DFT results

CeO8PaTi2 (I-4) was studied in r2SCAN, where its magnetic moment per atom equals 0.1 μ_B/atom.
Within r2SCAN+rVV10, PuRbTe3Zn (Cmcm) is found to have a theoretical minimum vertical gap between the valence and conduction bands of 0.74 eV and a theoretical band gap including spin-orbit coupling of 0.40 eV.
In4IrZn (I4/mcm) was studied in r2SCAN, where its atomic volume equals 21 Å3/atom.
HfZrPd (P4/nmm) was studied in r2SCAN, where its spectral reflectance R(λ) at 450 nm equals 55 %, its spectral reflectance R(λ) at 550 nm equals 61 %, its spectral reflectance R(λ) at 633 nm equals 63 % and its spectral reflectance R(λ) at 650 nm equals 63 %.
AsBaMgPSr (Cmc21) was studied in HSE06, where its theoretical band gap equals 1.6 eV.
Within r2SCAN+rVV10, Rb2CdGeI6 (R-3) is found to have an average partial charge on rubidium by Bader partitioning of 0.85 e, an average partial charge on cadmium by Bader partitioning of 0.89 e, an average partial charge on germanium by Bader partitioning of 0.78 e and an average partial charge on iodine by Bader partitioning of -0.56 e.
Within r2SCAN shifted to the HSE06 gap, LaYO3 (Ibca) is found to have a threshold energy for direct absorption of 1 per micrometer of 5.41 eV, a theoretical offset of the absorption onset above the band gap of 0.19 eV, a threshold energy for direct absorption of 10 per micrometer of 5.96 eV, a linear absorption coefficient (direct transitions, 589 nm) of 0.00 per μm and a limiting efficiency of a 0.5-micrometre-thick solar cell based on the direct absorption spectrum of 0.0 %.
Within r2SCAN, SrCaAgGa (Amm2) is found to have a ρλ product along the least favorable axis of 27.3 ×10⁻¹⁶ Ω m².
In4O12Sn3 (P-1) was studied in r2SCAN, where its hole effective mass at 8° from the a* axis equals 6.2 m_e, its effective mass of holes at 4° to the c-axis equals 10 m_e and its hole effective mass at 12° from the b axis equals 21 m_e.
Ga2MgZn2 (I4/mmm) was studied in r2SCAN, where its occupation n_3d per Zn atom equals 10, its occupied Zn 3d band center relative to the Fermi level equals -7.68 eV, its occupation n_4s per Ga atom equals 1.4, its occupied Ga 4s band center relative to the Fermi level equals -6.89 eV, its occupation n_4p per Ga atom equals 3.3 and its occupied Ga 4p band center relative to the Fermi level equals -3.19 eV.
Cl4K2Te (I4/mmm) was studied in r2SCAN+rVV10, where its average atomic basin volume of potassium from Bader analysis equals 20.8 Å^3, its average atomic basin volume of tellurium from Bader analysis equals 35.2 Å^3 and its average atomic basin volume of chlorine from Bader analysis equals 32.6 Å^3.
CoCsO8S2 (P-1) was studied in HSE06, where its theoretical minimum vertical gap between the valence and conduction bands equals 2.73 eV.